First-principles data

Calculations on Tm2SmRb3S6 in C2/m with r²SCAN+rVV10 (remark: 4f levels left out) yield a ΔE_hull of 3 meV/atom and a D_calc of 4.85 g/cm3.
Calculations on GaBa2Se4 in P2_1/c with r²SCAN+rVV10 yield a volume per atom of 30.4 Å^3/atom.